According to HSE06 hybrid DFT, a (100)-oriented surface of monoclinic Pd-Au-Zn compound PdAu₂Zn₆ (C2/m, no. 12) (d_slab = 8.3 Å) (remark: doubtful) has an electron work function of 4.10 eV.

At the HSE06 hybrid DFT level, the (100) surface of Y2RhSn (P21/m) (17.4 Å film) shows a calculated Eg of 0.00 eV.

According to DFT (PBEsol), Zr4AuAg (P4/mmm) has a mean atomic volume of 20.5 Å3/atom.

According to TASK, a free-standing 2D crystal of rhombohedral UO₂F₂ (uranium difluoride dioxide) (R-3m, no. 166) (4-layer stack) has an electron affinity χ of 6.27 eV.

According to HSE06 hybrid DFT, a (100)-oriented surface of tetragonal Sc-Ru-Co compound Sc₄RuCo (I422, no. 97) (d_slab = 6.3 Å) has a calculated Eg of 0.00 eV.

At the DFT (PBEsol) level, a (10-10)-oriented surface of hexagonal Mo-Ir compound MoIr₃ (P6₃/mmc, no. 194) (d_slab = 14.2 Å) shows a surface energy of 3.27 J/m2.

According to MACE-MPA-0 (machine-learned potential), tetragonal Mn-Al-Zn compound Mn₄Al₃Zn (I4/mmm, no. 139) has a B0 of 136 GPa.

According to r2SCAN+rVV10, Al-site Li in scandium orthoaluminate perovskite (Pnma, no. 62) (on 1 of 8 sublattice sites) (remark: doubtful: the moment doesn't fit the electron count, so bands are partly filled on this k-mesh) has a M_tot per cell of 1.891 μB and a maximum local spin moment of 0.238 μB.

At the r2SCAN meta-GGA level, a neutral Sn vacancy in tetragonal Ag-Sn compound AgSn₂ (I4/mmm, no. 139) (periodic cell with 27 atoms) shows a mean outward relaxation of the nearest neighbours around the defect of -0.060 Å and a largest displacement of a host atom of 0.124 Å.

According to r2SCAN+SOC, Ta-site Hf in tetragonal Ti₂TaSb (titanium tantalum antimonide) (P4₂/mmc, no. 131) (on 1 of 8 sublattice sites) has a DOS within ~0.4 eV of EF of 1.209 states/eV per atom.

At the AM05 level, a (100)-oriented surface of orthorhombic Mo-Ag compound Mo₆Ag (Fmmm, no. 69) (d_slab = 7.8 Å) (remark: doubtful: it includes the strain energy of another functional's geometry) shows a surface energy of 3.09 J/m2.

According to PET-OMat-S (machine-learned potential), monoclinic Ag-Au compound Ag₇Au₂ (C2/m, no. 12) has a Hill shear modulus of 21.57 GPa, a VRH Young's modulus of 60.22 GPa, a maximum zone-centre phonon frequency ω_max of the modelled cell of 155.0 1/cm, a VRH Poisson's ratio of 0.396, a longitudinal acoustic velocity (polycrystalline average) of 3.248 km s⁻¹ and a polycrystalline transverse sound velocity of 1.347 km s⁻¹.

At the r2SCAN meta-GGA level, Sn substituting for Sb (site 2 of 2) in Y5ScSb6 (C2/m) (1 in 18) shows a substitution energy E_sub of 1.54 eV.

At the HSE06 hybrid DFT level, orthorhombic Ir-Ag-Rh compound Ir₄AgRh₂ (Amm2, no. 38) shows a calculated Eg of 0.00 eV.

According to r2SCAN meta-GGA, the (110) surface of LaYPdCu (F-43m) (7.5 Å film) has an avg. NN distance rNN of 2.943 Å, a height difference between the highest and lowest nuclei in the film of 5.303 Å and a minimum nearest-neighbour distance of 2.819 Å.

At the HSE06 hybrid DFT level, orthorhombic WAs (tungsten arsenide) (Cmcm, no. 63) shows a DOS within ~0.4 eV of EF of 0.403 states/eV per atom.